According to HSEsol, LaRh$_{2}$Zn$_{3}$ (P6/mmm) has a calculated energy band gap of 0.00 eV.
At the PBEsol+SOC level, Pd$_{8}$B$_{3}$C (P422) shows a calculated energy band gap of 0.00 eV.
At the PBEsol+SOC level, Ti$_{6}$RhTe$_{2}$ (P$\bar{6}$2m) shows a calculated energy band gap of 0.00 eV.
At the DFT (LDA) level, Ta$_{2}$NbMoS$_{8}$ (Pmm2) shows a calculated energy band gap of 0.00 eV.
At the DFT-HSE06 level, Zn$_{4}$Ag$_{3}$ (I4/mmm) shows a calculated energy band gap of 0.00 eV.
According to GW (G0W0@r²SCAN), Mg$_{5}$Se$_{3}$Te$_{2}$ (Imm2) has a calculated energy band gap of 3.52 eV.
At the DFT-r2SCAN level, ScRuZn$_{2}$ (I4/mmm) shows a calculated energy band gap of 0.00 eV.
According to M05-2X, SnGeO$_{3}$ (R$\bar{3}$) has a calculated energy band gap of 5.17 eV.
According to WC, zinc-blende ZnSe (F-43m) has a calculated energy band gap of 1.21 eV. Experiment gives ZnSe (F-43m) a band gap of 2.7 eV (p-type).
According to DFT-HSE06, Na$_{2}$InGaSe$_{4}$ (I$\bar{4}$) (pressurized to 1.5 GPa) has a calculated energy band gap of 2.63 eV.
According to r²SCAN+SOC, Ga$_{3}$Al$_{2}$N$_{4}$Sb (Cm) has a calculated energy band gap of 0.00 eV.
At the rVV10 level, SrNiCuAl (R3m) shows a calculated energy band gap of 0.00 eV.
According to v2-sregTM, TaRu$_{3}$Si$_{2}$ (P4/mmm) has a calculated energy band gap of 0.00 eV.
At the DFT-HSE06 level, Nb$_{4}$TiMo$_{3}$ (P4/mmm) shows a calculated energy band gap of 0.00 eV.
According to evGW0@r²SCAN, Ba$_{2}$Ta$_{2}$O$_{7}$ (Imma) (+2.4% [001]/[010] shear strain) has a calculated energy band gap of 4.81 eV.
According to OFR2, ScCu$_{4}$In (F$\bar{4}$3m) (uniaxial strain ∥ [001]: +1.6%) has a calculated energy band gap of 0.00 eV.
According to DFT-HSE06, Ba$_{2}$SeF$_{2}$ (I4/mmm) has a calculated energy band gap of 3.83 eV.
According to vdW-DF3-opt2, CaIn$_{4}$Sb$_{2}$ (C2/m) has a calculated energy band gap of 0.00 eV.
At the DFT-HSE06 level, V$_{2}$RuNiSn$_{2}$ (I$\bar{4}$2d) shows a calculated energy band gap of 0.68 eV.
At the WC level, Mn$_{3}$Pt$_{2}$ (P4/mmm) (remark: not the ground state; doubtful) shows a calculated energy band gap of 0.00 eV.
According to DFT-r2SCAN, La2ZrInO (P4/mmm) has a calculated energy band gap of 0.00 eV.
At the SCAN level, Pt2CuGa2 (P-3m1) shows a calculated energy band gap of 0.00 eV.
According to MN12-SX, cubic Laves phase TaCr$_{2}$ (uniaxial strain ∥ [111]: -1%) has a calculated energy band gap of 0.00 eV.
According to HSEsol, S1 Sb2 Se1 Te1 (P21/m) has a calculated energy band gap of 0.41 eV.